Computed values

r2SCAN run on Nb3IrPt2 in P4/mmm, (101) surface, 10.9 Å film finished: average nearest-neighbor distance = 2.731 Å, film thickness t from the outermost nuclear positions = 9.893 Å, shortest nearest-neighbor distance = 2.651 Å
PBEsol run on HfZr2Co3 in P-3m1, (10-10) surface, 11.5 Å film finished: average nearest-neighbor distance = 2.549 Å, film thickness t from the outermost nuclear positions = 10.07 Å, shortest nearest-neighbor distance = 2.454 Å
r2SCAN run on Ir₅TaW₄ (110) in P4/mmm, #123, 5.9 Å thick layer finished: average nearest-neighbor distance = 2.692 Å, film thickness t from the outermost nuclear positions = 4.056 Å, shortest nearest-neighbor distance = 2.652 Å
r2SCAN run on Ge₂LaNi (001) in Pnma, #62, 10.5 Å thick layer finished: average nearest-neighbor distance = 2.527 Å, film thickness t from the outermost nuclear positions = 8.936 Å, shortest nearest-neighbor distance = 2.253 Å
r2SCAN run on Ca₂RuSi₂ (001) in C2/m, #12, 8.8 Å thick layer finished: average nearest-neighbor distance = 2.605 Å, film thickness t from the outermost nuclear positions = 7.358 Å, shortest nearest-neighbor distance = 2.357 Å
r2SCAN run on As₄Au₂La₃ (010) in C2/m, #12, 8.4 Å thick layer finished: average nearest-neighbor distance = 2.680 Å, film thickness t from the outermost nuclear positions = 6.861 Å, shortest nearest-neighbor distance = 2.512 Å
PBEsol run on europium (101̄1) in P6₃/mmc, #194, 11.6 Å thick layer finished: average nearest-neighbor distance = 3.701 Å, film thickness t from the outermost nuclear positions = 9.047 Å, shortest nearest-neighbor distance = 3.698 Å
PBEsol run on AlSb₂Ti₈ (110) in C2/m, #12, 11.8 Å thick layer finished: average nearest-neighbor distance = 2.693 Å, film thickness t from the outermost nuclear positions = 10.82 Å, shortest nearest-neighbor distance = 2.537 Å
r2SCAN run on Ba₂IrO₆ (111) in Fm3̄m, #225, 14.0 Å thick layer finished: average nearest-neighbor distance = 2.078 Å, film thickness t from the outermost nuclear positions = 11.60 Å, shortest nearest-neighbor distance = 1.849 Å
HSE06+D3 run on F₂HfO₆P₂ in P3̄m1, #164, 2D slab, number of layers: 2 finished: average nearest-neighbor distance = 1.558 Å, thickness t measured between outermost atomic centres = 12.41 Å, mean layer spacing = 6.161 Å
PBEsol run on SrGeF, (11-20) film, about 8 Å thick (on the ordered crystal's own axes), with Sn for the outermost Ge finished: average nearest-neighbor distance = 2.477 Å, thickness t measured between outermost atomic centres = 7.098 Å, substituent–host nearest-neighbor distance in the film = 2.695 Å
r2SCAN run on CeCu₂Si₂ (100) in I4/mmm, #139, 4.0 Å thick layer finished: average nearest-neighbor distance = 2.472 Å, film thickness t from the outermost nuclear positions = 2.079 Å, shortest nearest-neighbor distance = 2.348 Å
HSE06+D3 run on BrI₂La in Cmcm, #63, 2D slab, number of layers: 2 finished: average nearest-neighbor distance = 3.126 Å, thickness t measured between outermost atomic centres = 11.33 Å, mean layer spacing = 7.112 Å
r2SCAN run on CoCuAl2 in Fm-3m, (110) surface, 8.2 Å film finished: average nearest-neighbor distance = 2.447 Å, film thickness t from the outermost nuclear positions = 6.277 Å, shortest nearest-neighbor distance = 2.384 Å
r2SCAN run on Ba2SnBi2 in Immm, (010) surface, 11.1 Å film finished: average nearest-neighbor distance = 3.274 Å, film thickness t from the outermost nuclear positions = 10.52 Å, shortest nearest-neighbor distance = 3.025 Å
r2SCAN run on CuPt₂ (0001) in P6₃/mmc, #194, 13.2 Å thick layer finished: average nearest-neighbor distance = 2.631 Å, film thickness t from the outermost nuclear positions = 10.87 Å, shortest nearest-neighbor distance = 2.627 Å
PBEsol run on Pt4NiCu4 in I4/mmm, (001) surface, 3.7 Å film finished: average nearest-neighbor distance = 2.499 Å, film thickness t from the outermost nuclear positions = 1.756 Å, shortest nearest-neighbor distance = 2.493 Å
r2SCAN run on As₄Hg₂SiSn (100) in I4̄, #82, 12.0 Å thick layer finished: average nearest-neighbor distance = 2.485 Å, film thickness t from the outermost nuclear positions = 12.16 Å, shortest nearest-neighbor distance = 2.373 Å
PBEsol run on Co₃Pt₅ (110) in P4/mmm, #123, 9.5 Å thick layer finished: average nearest-neighbor distance = 2.546 Å, film thickness t from the outermost nuclear positions = 7.585 Å, shortest nearest-neighbor distance = 2.511 Å
r2SCAN run on PdYbZn (001) in Pnma, #62, 11.7 Å thick layer finished: average nearest-neighbor distance = 2.678 Å, film thickness t from the outermost nuclear positions = 10.61 Å, shortest nearest-neighbor distance = 2.532 Å
r2SCAN run on CoNi₄Si₁₀ (100) in I4/m, #87, 8.5 Å thick layer finished: average nearest-neighbor distance = 2.255 Å, film thickness t from the outermost nuclear positions = 7.450 Å, shortest nearest-neighbor distance = 2.209 Å
PBEsol run on Zr3Se, (110) film, about 8 Å thick, with Ti for the outermost Zr finished: average nearest-neighbor distance = 2.717 Å, thickness t measured between outermost atomic centres = 5.621 Å, substituent–host nearest-neighbor distance in the film = 2.642 Å
r2SCAN+D3(BJ) run on Hf₂S₄Se₂Ta in C2/m, #12, 2D slab, 1 monolayer finished: average nearest-neighbor distance = 2.528 Å, thickness t measured between outermost atomic centres = 3.259 Å, unit-cell parameter a = 3.574 Å, lattice parameter b = 18.60 Å
HSE06 run on BaNa₂Se₄Si (100) in I4̄2m, #121, 11.1 Å thick layer finished: average nearest-neighbor distance = 2.539 Å, film thickness t from the outermost nuclear positions = 10.20 Å, shortest nearest-neighbor distance = 2.254 Å